With r2SCAN+D3(BJ)-ATM, we obtain for a Cu-for-Zn substitution in monoclinic ordered Rb2Cd0.5Zn0.5Sn (C2/m) (1 in 4) a net magnetic moment of the simulation cell (spin only) of 0.917 Bohr magnetons and a largest local spin magnetic moment μ_spin of 0.086 Bohr magnetons.
Calculations on a N-for-O substitution (next to 1 Fe) in orthorhombic Fe1 K2 Na1 O3 (Cmme) (1 in 12) with mTASK yield a net magnetic moment of the simulation cell (spin only) of 1 Bohr magnetons and a largest local spin magnetic moment μ_spin of 4.023 Bohr magnetons.
Calculations on neutral interstitial H in tetragonal Ba1 Cu1 O6 Si2 (I4/mmm) (40-atom cell) with PBEsol+SOC yield a net magnetic moment of the simulation cell (spin only) of 4.997 Bohr magnetons, a largest local spin magnetic moment μ_spin of 0.806 Bohr magnetons and a maximum absolute local orbital moment of 0.103 Bohr magnetons.
With HSE06, we obtain for a neutral Rb vacancy in monoclinic Al1 Rb1 S2 (C2) (32-atom cell) (remark: doubtful) a net magnetic moment of the simulation cell (spin only) of 1 Bohr magnetons.
With r2SCAN, we obtain for an Ag-for-Hg substitution (next to 1 Cl and 1 P) in monoclinic Cl2 Hg2 P1 (C2/m) (1 in 12) a net magnetic moment of the simulation cell (spin only) of 1 Bohr magnetons and a largest local spin magnetic moment μ_spin of 0.282 Bohr magnetons.
With optB88-vdW, we obtain for a neutral Zn vacancy (next to 3 S and 1 Se) in rhombohedral Be2 S3 Se2 Zn3 (R3m) (70-atom cell) (remark: doubtful: the moment doesn't fit the electron count, so bands are partly filled on this k-mesh) a net magnetic moment of the simulation cell (spin only) of 1.001 Bohr magnetons and a largest local spin magnetic moment μ_spin of 0.076 Bohr magnetons.
With vdW-DF2, we obtain for an Au-for-Mg substitution in wolframite-type MgWO4 (1 in 4) (remark: doubtful: the moment doesn't fit the electron count, so bands are partly filled on this k-mesh) a net magnetic moment of the simulation cell (spin only) of 0.736 Bohr magnetons and a largest local spin magnetic moment μ_spin of 0.375 Bohr magnetons.
Calculations on a Ti-for-Ga substitution (site 3 of 3) in orthorhombic Al1 As3 Ga3 N1 (Pmm2) (1 in 12) with SOGGA11 yield a net magnetic moment of the simulation cell (spin only) of 0.961 Bohr magnetons and a largest local spin magnetic moment μ_spin of 0.631 Bohr magnetons.
With r2SCAN, we obtain for S substituting for O (site 3 of 4) in Gd2Mo3O12 (P-421m) (1 in 24) a net magnetic moment of the simulation cell (spin only) of 28 Bohr magnetons and a largest local spin magnetic moment μ_spin of 6.750 Bohr magnetons.
Calculations on a Ge-for-In substitution (site 2 of 2) in monoclinic InVO4 (C2/m) (1 in 4) with PBEsol (remark: doubtful) yield a net magnetic moment of the simulation cell (spin only) of 0.084 Bohr magnetons and a largest local spin magnetic moment μ_spin of 0.012 Bohr magnetons.
With vdW-DF2, we obtain for a neutral Cu-on-Hf antisite in InCuHfSe3 (Cmcm) (36-atom cell) (remark: doubtful) a net magnetic moment of the simulation cell (spin only) of 0.371 Bohr magnetons and a largest local spin magnetic moment μ_spin of 0.075 Bohr magnetons.
With N12, we obtain for a Fe-for-W substitution (4-fold site) in monoclinic La2 O12 W3 (C2/c) (1 in 6) a net magnetic moment of the simulation cell (spin only) of 2.001 Bohr magnetons and a largest local spin magnetic moment μ_spin of 1.109 Bohr magnetons.
With r2SCAN+rVV10, we obtain for a Cu-for-Ge substitution in monoclinic Ge1 O5 Y2 (C2/c) (1 in 4) a net magnetic moment of the simulation cell (spin only) of 3 Bohr magnetons and a largest local spin magnetic moment μ_spin of 1.054 Bohr magnetons.
Calculations on a Nb-for-As substitution (3-fold site) in monoclinic As2 Se3 (C2/m) (1 in 12) with r2SCAN+rVV10 (remark: doubtful) yield a net magnetic moment of the simulation cell (spin only) of 0.500 Bohr magnetons and a largest local spin magnetic moment μ_spin of 0.475 Bohr magnetons.
Calculations on Pb substituting for Ni in ilmenite NiTiO3 (R-3) (1 in 8) with r2SCAN+rVV10 (remark: not the ground state) yield a net magnetic moment of the simulation cell (spin only) of 14 Bohr magnetons and a largest local spin magnetic moment μ_spin of 1.679 Bohr magnetons.
Calculations on a neutral Gd vacancy (site 2 of 2) in Gd2ZnO4 (C2/m) (28-atom cell) with HSE06 (remark: doubtful) yield a net magnetic moment of the simulation cell (spin only) of 46 Bohr magnetons and a largest local spin magnetic moment μ_spin of 6.916 Bohr magnetons.
With SCAN, we obtain for a Sn-for-Bi substitution in monoclinic Ag1 Ba1 Bi1 Se3 (P2_1/m) (1 in 4) a net magnetic moment of the simulation cell (spin only) of 1 Bohr magnetons and a largest local spin magnetic moment μ_spin of 0.213 Bohr magnetons.
Calculations on a Cd-for-Hg substitution in triclinic Cu1 F5 Hg1 (P-1) (1 in 4) with LDA (remark: doubtful: the run may have ended in a false, metastable or unconverged electronic or spin state) yield a net magnetic moment of the simulation cell (spin only) of 0.002 Bohr magnetons and a largest local spin magnetic moment μ_spin of 0.003 Bohr magnetons.
Calculations on a neutral As-on-Mn antisite defect in monoclinic As1 H2 Mn1 O5 (C2/c) (36-atom cell) with r2SCAN+rVV10 (remark: not the ground state) yield a net magnetic moment of the simulation cell (spin only) of 12 Bohr magnetons and a largest local spin magnetic moment μ_spin of 3.432 Bohr magnetons.
With r2SCAN, we obtain for a Ru-for-Zn substitution in kesterite-type Cu2ZnSnS4 (1 in 5) a net magnetic moment of the simulation cell (spin only) of 2 Bohr magnetons and a largest local spin magnetic moment μ_spin of 1.191 Bohr magnetons.
With r2SCAN+rVV10, we obtain for a neutral Cd vacancy (site 4 of 4) in rhombohedral ordered Cd0.8Zn0.2S0.2Se0.8 (R3m) (30-atom cell) (remark: doubtful: the moment doesn't fit the electron count, so bands are partly filled on this k-mesh) a net magnetic moment of the simulation cell (spin only) of 1.059 Bohr magnetons and a largest local spin magnetic moment μ_spin of 0.432 Bohr magnetons.
Calculations on a Zn-for-Al substitution in tetragonal Al2 S1 Si1 (I-42d) (1 in 32) with PBEsol yield a net magnetic moment of the simulation cell (spin only) of 0.979 Bohr magnetons and a largest local spin magnetic moment μ_spin of 0.117 Bohr magnetons.
With PBEsol, we obtain for a P-for-S substitution in orthorhombic As1 La1 S1 (Pnma) (1 in 8) (remark: doubtful: the moment doesn't fit the electron count, so bands are partly filled on this k-mesh) a net magnetic moment of the simulation cell (spin only) of 0.887 Bohr magnetons and a largest local spin magnetic moment μ_spin of 0.360 Bohr magnetons.
Calculations on a neutral N vacancy (site 3 of 3) in rhombohedral Ga6 N5 P1 (R3) (24-atom cell) with r2SCAN yield a net magnetic moment of the simulation cell (spin only) of 1 Bohr magnetons and a largest local spin magnetic moment μ_spin of 0.113 Bohr magnetons.
With r2SCAN, we obtain for a Ta-for-Zn substitution in zincblende ZnTe (1 in 16) (remark: doubtful: the moment doesn't fit the electron count, so bands are partly filled on this k-mesh) a net magnetic moment of the simulation cell (spin only) of 2.851 Bohr magnetons and a largest local spin magnetic moment μ_spin of 1.580 Bohr magnetons.
With LDA, we obtain for a Br-for-O substitution in scheelite-type HfGeO4 (1 in 16) a net magnetic moment of the simulation cell (spin only) of 0.962 Bohr magnetons and a largest local spin magnetic moment μ_spin of 0.291 Bohr magnetons.
With r2SCAN+D3(BJ)-ATM, we obtain for As substituting for O (4-fold site) in CaTiO3 (Imma) (1 in 24) a net magnetic moment of the simulation cell (spin only) of 1 Bohr magnetons and a largest local spin magnetic moment μ_spin of 0.378 Bohr magnetons.
Calculations on a H-for-O substitution (site 2 of 2) in tetragonal Bi1 O8 V2 Y1 (I-4m2) (4.17% H) with vdW-DF2 yield a net magnetic moment of the simulation cell (spin only) of 1 Bohr magnetons and a largest local spin magnetic moment μ_spin of 0.812 Bohr magnetons.
With r2SCAN+D3(BJ)-ATM, we obtain for a H-for-O substitution in cubic Sc2O3 (Ia-3) (1 in 24) a net magnetic moment of the simulation cell (spin only) of 1 Bohr magnetons and a largest local spin magnetic moment μ_spin of 0.145 Bohr magnetons.
With LDA, we obtain for a neutral Sn vacancy in monoclinic ordered Mg1.5Cd0.5SnO4 (C2/m) (28-atom cell) a net magnetic moment of the simulation cell (spin only) of 3.999 Bohr magnetons and a largest local spin magnetic moment μ_spin of 0.735 Bohr magnetons.
Calculations on an Ag-for-Mn substitution (site 2 of 3) in rhombohedral Mn3 O6 W1 (R3) (1 in 12) with TASK yield a net magnetic moment of the simulation cell (spin only) of 16 Bohr magnetons and a largest local spin magnetic moment μ_spin of 4.575 Bohr magnetons.
Calculations on a Sn-for-In substitution (site 4 of 6) in trigonal ordered In0.75Ga0.25Se0.5S0.5 (P3m1) (1 in 18) with LDA (remark: doubtful) yield a net magnetic moment of the simulation cell (spin only) of 0.000 Bohr magnetons and a largest local spin magnetic moment μ_spin of 0.000 Bohr magnetons.